Q: What does r2SCAN give for monoclinic Ni$_{3}$Sn$_{4}$ (C2/m, no. 12)?
A: The temperature coefficient of resistivity at 300 K is 0.36 % per K, the electrical resistivity at 77 K is 2.3 uOhm cm, the 8 nm wire resistivity at 300 K along the best of three axes is 21 uOhm cm, the current-weighted average electron MFP ⟨ℓ⟩ at 300 K is 12 nm, the Drude scattering time τ at 300 K is 15 fs and the electron thermal conductivity k$_{e}$ at 300 K (WF law) is 56 W/mK.

Task: estimate the r2SCAN result for hexagonal YCuGe (P6$_{3}$/mmc, no. 194).
Answer: temperature coefficient of resistivity at 300 K 0.35 % per K, electrical resistivity at 77 K 8.6 uOhm cm, 8 nm wire resistivity at 300 K along the best of three axes 70 uOhm cm, current-weighted average electron MFP ⟨ℓ⟩ at 300 K 12 nm, Drude scattering time τ at 300 K 14 fs and electron thermal conductivity k$_{e}$ at 300 K (WF law) 15 W/mK

Q: What does r2SCAN give for cubic NiP$_{3}$ (Im-3, no. 204)?
A: The temperature coefficient of resistivity at 300 K is 0.45 % per K, the electrical resistivity at 77 K is 4.0 uOhm cm, the 8 nm wire resistivity at 300 K along the best of three axes is 87 uOhm cm, the current-weighted average electron MFP ⟨ℓ⟩ at 300 K is 3.7 nm, the Drude scattering time τ at 300 K is 10 fs and the electron thermal conductivity k$_{e}$ at 300 K (WF law) is 11 W/mK.

Q: What does PBEsol with spin–orbit coupling give for CsCl-type YTl (Pm-3m, no. 221)?
A: The temperature coefficient of resistivity at 300 K is 0.34 % per K, the electrical resistivity at 77 K is 9.2 uOhm cm, the 8 nm wire resistivity at 300 K along the best of three axes is 67 uOhm cm, the current-weighted average electron MFP ⟨ℓ⟩ at 300 K is 7.1 nm, the Drude scattering time τ at 300 K is 8.5 fs and the electron thermal conductivity k$_{e}$ at 300 K (WF law) is 17 W/mK.